DFT results

Crystal & Symmetry & Functional & Remark & Heat of formation [eV atom⁻¹] & experimental value \\
\hline
NbZrCu2 & #99 & MS-B86bl & - & 0.0 & - \\
Zr2Ir3In2 & R-3m & SevenNet-l3i5 (machine-learned potential) & - & -0.6 & - \\
CdAl2S4 & #111 & DFT-PBEsol & - & -1.0 & - \\
ZrVP & #139 & r2SCAN+D3(BJ)-ATM & - & -1.2 & - \\
Cu2HgSiSSe3 & Cm & DFT (LDA) & doubtful: it includes the strain energy of another functional's geometry & -0.3 & - \\
SrCo2Al3 & P6/mmm & DFT-HSE06 & - & 0.0 & - \\
HBiS2 & #12 & rVV10 & - & -0.4 & - \\
InGaAl2N4 & #25 & MS1 & - & -0.8 & - \\
MgSeO4 & #82 & MACE-MPA-0+D3(BJ) (machine-learned potential) & - & -1.5 & MgSeO4 (phase not stated): formation enthalpy -968.51 kJ/mol (298 K) \\
ZrCoAl5 & #123 & r2SCAN+rVV10 & doubtful: it includes the strain energy of another functional's geometry & -0.5 & - \\
Ti4InN2S & #187 & MS0 & - & -1.4 & - \\
Li2SrSnTe3Se & Cm & DFT-PBEsol & - & -0.9 & - \\
Mg4SnGeO8 & #216 & PBEsol+D3(BJ) & - & -2.4 & - \\
Bi2Se3 & #164 & RPA@r2SCAN & - & -0.4 & Bi2Se3 (R-3m): formation enthalpy -140.2 kJ/mol \\
Ca2TlIO6 & #146 & DFT-HSE06 & - & -1.5 & - \\
RuAl & #123 & DFT-r2SCAN & - & -0.7 & RuAl (Pm-3m): formation enthalpy -120 kJ/mol \\
Hf2MoAg & P4/mmm & DFT-r2SCAN & - & -0.1 & - \\
TaVMoIr & #216 & DFT-r2SCAN & - & -0.4 & - \\
Ca3Sc2O6 & #139 & r2SCAN+D3(BJ) & - & -3.4 & - \\
BaAl2Se4 & #87 & DFT-HSE06 & doubtful: it includes the strain energy of another functional's geometry & -1.4 & - \\
CoCuAl2 & #44 & DFT-HSE06 & - & -0.2 & - \\
In2GaBSb2As2 & #25 & AM05 & doubtful: it includes the strain energy of another functional's geometry & 0.1 & - \\
BaSrZnP2 & #36 & PET-OMat-S (machine-learned potential) & - & -0.9 & - \\
BeZnGe2N4 & I-4 & DFT-HSE06 & - & -0.4 & - \\